First-principles data

With GGA-PBEsol, we obtain for ScAgSSe (No. 8) a hole mass (harmonic mean over directions) of 0.270 m_e, a shear modulus (Hill average) of 21.74 GPa, a Young's modulus (Hill average) of 59.22 GPa, a Poisson's ratio (Hill average) of 0.362 and a longitudinal speed of sound in a polycrystal of 4.264 km/s. Calculations on Li2GaScO4 (I-4) with LDA+U (remark: doubtful) yield a hole mass (harmonic mean over directions) of 4.953 m_e. Calculations on ordered CsCaAs₀.₅Sb₀.₅ (No. 99) with GGA-PBEsol (remark: doubtful: two programs disagree under PBEsol) yield a hole mass (harmonic mean over directions) of 1.539 m_e. With r²SCAN, we obtain for Cs₂Ag₂HfSe₃S (No. 1) (remark: doubtful) a hole mass (harmonic mean over directions) of 0.843 m_e.